r²SCAN predicts that orthorhombic Hg₂Pb (Cmmm, no. 65) has a magnetic moment of 0.00 μB/atom.

r2SCAN+rVV10 predicts that monoclinic ScSnCl₄F (C2, no. 5) has a magnetic moment of 0.00 μB/atom.

r2SCAN+rVV10 predicts that tetragonal KNaCl₂ (P4/mmm, no. 123) has a magnetic moment of 0.00 μB/atom.

r²SCAN gives hexagonal PbVS₂ (P6₃/mmc, no. 194) a magnetic moment of 0.00 μB/atom.

r²SCAN predicts that rhombohedral Li₂PtGa₂ (R-3m, no. 166) has a magnetic moment of 0.00 μB/atom.

r2SCAN+rVV10 gives tetragonal RaB₂S₄ (I422, no. 97) a magnetic moment of 0.00 μB/atom.

r²SCAN gives rhombohedral K₂MoGe₂ (R-3, no. 148) a magnetic moment of 0.00 μB/atom.

r²SCAN gives monoclinic Sr₂PbWO₆ (P2₁/c, no. 14) a magnetic moment of 0.00 μB/atom.

r²SCAN predicts that Li2HgI4 (Pm) has a magnetic moment of 0.00 μB/atom.

GGA-PBEsol predicts that cubic Mg₂P (Fm-3m, no. 225) has a magnetic moment of 0.00 μB/atom.

HSE gives monoclinic Li₈SnO₆ (octalithium stannate) (Cm, no. 8) a magnetic moment of 0.00 μB/atom.

r²SCAN gives cubic KBaAlF₆ (F-43m, no. 216) a magnetic moment of 0.00 μB/atom.

r²SCAN predicts that TmZn3 (Pnma) (remark: 4f moments left out) has a magnetic moment of 0.00 μB/atom.

r²SCAN predicts that BaPt3Be2 (P6/mmm) has a magnetic moment of 0.00 μB/atom.

r²SCAN gives In3AlF6 (Pnnm) a magnetic moment of 0.00 μB/atom.

r²SCAN gives triclinic Cs₄LuSc₃O₈ (P1, no. 1) a magnetic moment of 0.00 μB/atom.

r²SCAN gives LiBe2AlS4 (I-4) a magnetic moment of 0.00 μB/atom.

r²SCAN gives triclinic Sc₂Zr₃S₇ (P-1, no. 2) a magnetic moment of 0.00 μB/atom.

r2SCAN+rVV10 gives tetragonal SnWO₄ (tin tungstate) (I4₁/a, no. 88) a magnetic moment of 0.00 μB/atom.

r²SCAN gives tetragonal Ni₂RhCdN (P4/mmm, no. 123) a magnetic moment of 0.00 μB/atom.

HSE gives cubic Ba₄TiSn₃O₁₂ (Im-3m, no. 229) a magnetic moment of 0.00 μB/atom.

r2SCAN+rVV10 gives monoclinic CaSn₃GeTe₅ (Cm, no. 8) a magnetic moment of 0.00 μB/atom.

r²SCAN predicts that cubic K₄Ta₄Si₃O₁₈ (P-43m, no. 215) has a magnetic moment of 0.00 μB/atom.

r2SCAN+rVV10 gives rhombohedral (CF₄)(ClF) (R3m, no. 160) a magnetic moment of 0.00 μB/atom.